Calculated properties

We ran r2SCAN meta-GGA on the L12 Al3Sc(111) / 4 atomic planes of W2N (fcc metal with ordered N in half of its octahedral holes)(001) / L12 Al3Sc(111) junction (listed from the bottom up, matched at 3:5:3 surface cells, strained by up to 3.1%, close-packed rows parallel, the two leads twinned) (remark: this method missed its lab check; an idealized interface) and found that its work of adhesion at the upper W₂N/Al₃Sc interface is 2.73 J/m^2.
We ran r2SCAN+rVV10 with HSE06 band edges + a hydrogenic model with r2SCAN's band mass on a bromine dopant on an oxygen site (Br_O) in alpha-SnO (space group P4/nmm) (growth conditions chosen to minimise the dopant's formation energy, chemical potentials of -1.25 eV (Br) and -2.93 eV (O) referenced to the elements) (remark: an unsure finite-size correction; not converged with the cell's size; not checked against measurements) and found that its E_form at the VBM (q = 0) is 2.93 eV.